{"compound": "gas-phase reaction BCl3(OH2) → BCl3 + H2O", "method": "PBE0-D3(BJ)", "B-O distance to the leaving ligand in the reactant [Å]": 1.656, "total Wiberg-Mayer bond order to the leaving ligand": 0.55, "relaxed force constant of the bond that breaks [N/m]": 95, "Bader charge on the leaving ligand in the reactant [e]": 0.05, "electronic dissociation energy to unrelaxed fragments [kJ/mol]": 111}
{"compound": "gas-phase reaction BMe2(hfac) → BMe2 + hfac", "system": "hfac: hexafluoroacetylacetonato", "method": "PBE0-D3(BJ)", "B-O distance to the leaving ligand in the reactant [Å]": 1.575, "total Wiberg-Mayer bond order to the leaving ligand": 1.33, "Bader charge on the leaving ligand in the reactant [e]": -0.81, "electronic dissociation energy to unrelaxed fragments [kJ/mol]": 609}
{"compound": "gas-phase reaction BCl2(OEt) → BCl2 + OEt", "method": "PBE0-D3(BJ)", "B-O distance to the leaving ligand in the reactant [Å]": 1.330, "total Wiberg-Mayer bond order to the leaving ligand": 1.21, "relaxed force constant of the bond that breaks [N/m]": 694, "Bader charge on the leaving ligand in the reactant [e]": -0.76, "electronic dissociation energy to unrelaxed fragments [kJ/mol]": 577}